Crystal  Functional  Remark  log10 k_b (s⁻¹ per site, unit coverages) at 300 °C
dissociation of adsorbed Mo((CH3)3CN)(N(CH3)2) into Mo(N(CH3)2)* and (CH3)3CN* on Mo(321)  harmonic transition-state theory on optB88-vdW//rev-vdW-DF2  the same calculation in rev-vdW-DF2 missed its lab check on barriers  7.9
the reaction Al(CH3)3Cl* + RuCl3* → Al(CH3)2Cl* + Ru(CH3)Cl3* on Ru(0001)  harmonic transition-state theory on rev-vdW-DF2  this method missed its lab check on barriers; the barrier may be far too high, as the path may not begin at the reactant's lowest pose; the path may not begin at the reactant's pose; only an estimate, as no saddle converged  2.1